Within hybrid DFT (HSE06), the complex formed by a calcium-for-gallium substitution and an iron-for-gallium substitution in GaN (charge 0, spin 2, about Cs symmetry, nucleus: Ca with 4 N at 2.21 to 2.28 Å, part of the defect, 3.15 Å from the atom with the most spin) (remark: the isotropic part lacks core polarization) is found to have a smallest principal ⁴³Ca hyperfine interaction constant by absolute value of -0.48 MHz, a principal ⁴³Ca hyperfine coupling of middle magnitude of 0.64 MHz and a ⁴³Ca principal hyperfine constant A3 (largest in magnitude) of -0.78 MHz.